r2SCAN+D3(BJ) gives Ti2Cu3 (space group P4/nmm) (+1.2% biaxial strain in the (001) plane) a density of electronic states g(E) within roughly 0.2 eV on either side of the Fermi level of 0.333 states/eV per atom, a degree of spin polarisation around E_F of -4.63 %, a largest on-site spin moment of 0.329 Bohr magnetons, an E_strain of 2.799 meV atom⁻¹ and a mean in-plane stress (negative in compression) of 2.874 GPa.

r2SCAN+SOC gives Mo3Nb2 (space group #166) a density of electronic states g(E) within roughly 0.2 eV on either side of the Fermi level of 0.523 states/eV per atom.